Simulation summary

crystal; system; theory; remark; transition level above valence band of amorphous InGa3Zn2O8 (0/-1) [eV]
substitutional Sn on an Ga site near the amorphous Al2O3/amorphous InGa3Zn2O8 interface; 0.7 Å into the amorphous InGa3Zn2O8 from interface 1; HISS; "one site in one model; a metastable level in HSE06; the glass itself may hold the carrier; includes a wider rearrangement of the stack; the same calculation in HSE06 missed its lab check"; 2.94